Crystal, Symmetry, Case, Method, Result
YSc2P3, No. 164, -, r2SCAN, reflectance (λ = 450 nm) 38 %; reflectance (λ = 550 nm) 39 %; reflectance (λ = 633 nm) 40 %; reflectance (λ = 650 nm) 40 %
HfRh4Zn2Ge, No. 123, -, HSE06, calculated E_g 0.00 eV
YAu8In2, C2/m, -, r2SCAN, distance between the nearest gold and indium atoms 2.88 Å; Au–Au nearest-neighbor distance 2.92 Å; distance between the nearest yttrium and gold atoms 2.95 Å
RbGd2CuSe4, No. 63, -, r²SCAN+rVV10, zz component of the Rb electric-field-gradient tensor in its principal axis system -1.36 ×10²¹ V/m²; η of the EFG at Rb 0.67; Rb quadrupolar coupling constant C_Q (absolute value) 4.40 MHz; Rb NQR frequency ν_NQR (highest line) 2.36 MHz; zz component of the Gd electric-field-gradient tensor in its principal axis system 1.74 ×10²¹ V/m²; η of the EFG at Gd 0.11
KPuS2, No. 166, -, r²SCAN+rVV10, conduction-band density-of-states effective mass 14 mₑ; effective density of states in the conduction band at 300 K 1.3e+21 cm⁻³; ΔE to next CB (same spin) 0.06 eV; energy distance to the bottom of the conduction band of opposite spin 0.99 eV; effective mass of holes 0.68 mₑ; valence band DOS mass 0.60 mₑ
USb, No. 221, -, r²SCAN+rVV10, "L* 76; CIELAB a* (+ red, − green) -3; CIE 1976 b* coordinate 6; C* (CIELAB color) 7"
La2ScPt4Zn3, No. 115, -, r2SCAN, plasma energy 3.55 eV; RMS Fermi velocity 4.42 ×10⁵ m/s; λ × ρ_0 18.5 ×10⁻¹⁶ Ω m²; lowest Drude plasma frequency 2.87 eV; maximum Drude plasma frequency 3.84 eV; ρλ product along the best axis 15.4 ×10⁻¹⁶ Ω m²
C16H12BrClO2S, P-1, -, r²SCAN+rVV10, Br quadrupolar coupling constant C_Q (absolute value) 556 MHz; Br NQR frequency ν_NQR (highest line) 278 MHz; zz component of the Cl electric-field-gradient tensor in its principal axis system 35.1 ×10²¹ V/m²; η of the EFG at Cl 0.10; Cl quadrupolar coupling constant C_Q (absolute value) 69.3 MHz; Cl NQR frequency ν_NQR (highest line) 34.7 MHz
La4MgIr, F-43m, 193Ir Mössbauer spectrum, r2SCAN, Ir IS vs. Ir metal 2.76 mm/s
Ca2MgSn5, Pbam, -, r2SCAN, Re(ε) at 633 nm -25; absorptive part ε_2 of the complex permittivity for 633 nm light 18
YAgSn2S4, No. 10, -, r2SCAN, calculated minimum direct band gap with spin-orbit coupling 1.00 eV
Na2SnO3, No. 12, -, r²SCAN with spin–orbit coupling, VB spin splitting 0.00 meV; α (VB spin splitting) 0.00 eV Å; SOC-induced conduction-band spin splitting 0.00 meV; spin-splitting coefficient α_CB 0.00 eV Å
pyrochlore Tm2Ru2O7, -, -, r2SCAN, ΔE_f -2.51 eV/atom
Ba4PbS5, No. 79, -, r²SCAN+rVV10, average Bader volume of Ba 27.4 Å3; average Bader volume of Pb 27.9 Å3; average Bader volume of S 35.6 Å3
ordered Cs0.5K2.5OI, No. 65, -, r²SCAN+rVV10, electron band mass 0.37 mₑ
Mg8RhSn2, Immm, -, r2SCAN, width of the hyperbolic region 0.00 eV; interband ε_2 averaged over 800–2500 nm 26
Ca3Zn4Si2, No. 12, -, r2SCAN, Re(ε) at 633 nm -4.9; absorptive part ε_2 of the complex permittivity for 633 nm light 18
LiHfPd6, No. 123, -, r2SCAN, DOS(E_F) (with SOC) 0.81 per eV per atom
KLiNpBr5, No. 15, -, r²SCAN+rVV10 shifted to the HSE06 gap, refractive index at 589 nm nearly normal to the ab plane 1.73; refractive index for 589 nm light polarised parallel to the b-axis 1.75; refractive index n at 7° from [100] (λ = 589 nm) 1.76
Y2Pt8B, No. 38, -, r2SCAN, shear modulus 61.3 GPa; Young's modulus of elasticity 165 GPa; Poisson ratio (ν) 0.35; mass density 15.4 g/cm3; bulk modulus 183 GPa; universal anisotropy index A^U 0.69
K3BaPu2O9, No. 8, -, r2SCAN, conduction-band density-of-states effective mass 4.7 mₑ; effective density of states in the conduction band at 300 K 2.5e+20 cm⁻³; ΔE to next CB (same spin) 0.15 eV; energy distance to the bottom of the conduction band of opposite spin 0.16 eV; effective mass of holes 10 mₑ; valence band DOS mass 5.0 mₑ
ordered TlI0.5Br0.5, No. 123, -, r²SCAN+rVV10, conduction-band density-of-states effective mass 0.53 mₑ; effective density of states in the conduction band at 300 K 9.8e+18 cm⁻³; ΔE to next CB 0.41 eV; effective mass of holes 0.36 mₑ; valence band DOS mass 0.61 mₑ; VB effective density of states at 300 K 1.2e+19 cm⁻³
KPaTiO5, No. 15, -, r2SCAN, m_h* (6° from c) 1.3 mₑ; hole effective mass along b 4.0 mₑ; hole effective mass at 6° from the a* axis 18 mₑ
CaMnN3, No. 63, -, r2SCAN, interband ε_2 averaged over 800–2500 nm 18